Q: What does r2SCAN give for Sc2ZrPd4Si4 (#71)?
A: The DOS at EF is 0.59 per eV per atom.

Q: What does HSE06 give for Ta3NbV4O20 (#6)?
A: The calculated electronic band gap is 3.47 eV.

Q: What does r2SCAN give for La4GaGe3 (#25)?
A: The K0 is 64 GPa.

Q: What does r2SCAN give for Sr2MnPt7P3 (#119)?
A: The formation energy per atom is -0.93 eV atom⁻¹.

Task: estimate the r2SCAN result for NaSc(CN2)2 (#60).
Answer: minimum C–N interatomic distance 1.21 angstrom, minimum Sc–N interatomic distance 2.18 angstrom and minimum Na–N interatomic distance 2.48 angstrom

Task: estimate the r2SCAN result for TiFe2Al5 (I4/mmm).
Answer: net magnetization 0.56 μ_B/atom

Q: What does HSE06 give for AmS2I2 (#2)?
A: The calculated Eg (direct) is 0.78 eV.

Q: What does r2SCAN give for Na3Cu(NO3)(P2O7)·3H2O (P21/m)?
A: The b-axis hole effective mass is 17 mₑ and the effective hole mass along a direction tilted 7° from the c axis is 20 mₑ.